La8Pd2Ag (space group C2/m) by r²SCAN -> avg. NN distance at the Pd site (7 neighbors) 3.135 Å